1. anatase TiO2 co-doped with 2 In on Ti and 2 F on O sites per 8 formula units, lowest-energy config. found, stress = 0, SG P-421m: DD-PBE0 on r2SCAN+rVV10 geometries (remark: not checked against measurements) calculated band-gap energy 3.77 eV
2. hydroxylated monoclinic HfO2(-111) surface (2.3 terminal OH/nm², 2.3 bridging OH/nm²), Hf atom (in C6H18HfN3; bonded to 3 N, and to 2 O of the surface) of the adsorbed product of the step O-H* + HfCp(NMe2)3 → O-Hf(NMe2)3* + CpH, adsorbed at a surface density of 0.76 × 10¹⁴ per cm²: r2SCAN ΔSCF on r2SCAN+rVV10 geometries (remark: its lab check passed, but had no case like this; the product may have lower forms; less sure for a transition metal in a compound) Hf 4f7/2 core-level shift with respect to the substrate line -0.72 eV, ΔBE_initial(Hf 4f7/2) vs. substrate peak -0.74 eV, core-hole screening contribution to the Hf 4f7/2 BE shift relative to the substrate signal 0.02 eV
3. hydrogen-terminated Si(110) surface, reaction H* + H* → H2(g) (recombinative desorption) at two bonded surface atoms (Si-H and Si-H), cell cross-section 1.25 nm² parallel to the surface: r2SCAN+rVV10 TS distance between the two H atoms that become bonded 1.01 Å, R(Si-H) in the transition-state geometry, shorter of the two bonds broken 1.66 Å, transition-state interatomic distance of the Si–H bond broken in the reaction, larger of two values 2.00 Å, lower bound on the imaginary frequency of the transition state 991 1/cm
4. reaction Ni(iPr-dad)2(g) + Al(C2H5)3(g) → NiAl(s) + 4 CH3CCH(g) + 3 C2H4(g) + 4 HCN(g) + 15/2 H2(g), iPr-dad: 1,4-diisopropyl-1,4-diazabutadiene: optB88-vdW//rev-vdW-DF2 (remark: this method missed its lab check, putting depositions too far uphill) ΔE_rxn (electronic) 17.49 eV, Δ_rG at 200 °C, p_i = 1 bar for every gas 3.30 eV, Δ_rG at 300 °C, p_i = 1 bar for every gas 0.84 eV, Δ_rG at 400 °C, p_i = 1 bar for every gas -1.62 eV
5. TaOF3(OH)2²⁻ ion in water solution, octahedral coordination, spin singlet: B3LYP-D4/C-PCM with 12 explicit outer waters d_avg(Ta–F) 2.039 Å, average Ta=O bond length 1.812 Å, d_avg(Ta–OH) 1.991 Å, count of donated hydrogen bonds to outer-sphere water 2, number of H-bonds accepted by the solute from the outer waters 8
6. the gas-phase reaction ZrCl3(NMe2) → ZrCl3 + NMe2: CCSD(T)//PBE0-D3(BJ) (remark: not checked against measurements) DH_298 (bond dissociation enthalpy) 383.4 kJ mol⁻¹
7. single interstitial Zn atom in a-MgAl2O4, charge state 0, averaged over the lowest-energy site in each cell: r2SCAN+rVV10 on r2SCAN geometries (remark: not checked against measurements; a learned potential made the glass) insertion energy relative to bulk Zn 1.90 eV, E_sol (ref. free Zn atom) 0.22 eV
8. IGZO (space group #10), Sn_Ga-F_i complex, Ga and Zn ordered in rows, charge +1, spin 1/2, about Cs symmetry, nucleus: F with 2 Zn at 1.95 Å and 1 Sn at 2.07 Å, part of the defect, 2.29 Å from the atom with the most spin: HSE06 hybrid DFT Voronoi atomic spin population ρ 0.021 electrons, atomic s spin population ρ_s (PAW sphere) 0.001 electrons, local p-channel spin population (PAW-sphere projection) 0.019 electrons
9. a-HfO2 between two TiN(001) contacts (5.2 extra O/nm²), O atom (bonded to 1 H at 0.97 Å, 1 Ti at 2.00 Å and 1 Hf at 2.39 Å; bonded to the added H; 2.1 Å into the amorphous HfO2 from the electrode's outer plane) at interstitial H (2.4 Å into the amorphous HfO2 from the electrode's outer plane) in a stack: LAK ΔSCF on r2SCAN geometries (remark: atoms' shifts narrowly missed their lab check; one small model of the interface; the stack has a lower, rebuilt form) ΔBE (O 1s, same atom, with defect minus without) 1.87 eV
10. tungsten carbide (space group #187), freestanding 4.97-nm-thick (0001)-oriented thin film, 35-layer slab, W-terminated on both sides: PBEsol + non-self-consistent spin-orbit coupling on rescaled r2SCAN geometries Fermi-level DOS per atom 0.168 states/(eV atom)
11. hexagonal gallium(III) nitride, B_Ga-O_N complex, charge +1, atom: N with 1 B at 1.53 Å and 3 Ga at 2.03 Å, 1.5 Å from the defect: r2SCAN ΔSCF (remark: such values missed their lab check) ΔBE(N 1s) vs. defect-free bulk 0.91 eV, initial-state component of the nitrogen 1s XPS chemical shift, referenced to the defect-free host 0.84 eV, core-hole screening component of the nitrogen 1s XPS chemical shift vs. the defect-free crystal 0.07 eV
12. wurtzite GaN with 12.5% Mg and 12.5% Ti on the cation sublattice, zero stress, one Ga36Mg6Ti6N48 SQS supercell, coherent switching path through the planar layered-hexagonal structure: r2SCAN+rVV10 (remark: not checked against measurements) energy barrier for polarization reversal 292.2 meV per formula unit, energy difference between the reversed and initial states at fixed dopant positions -0.4 meV per formula unit, half the switched polarization along c 129.0 μC/cm²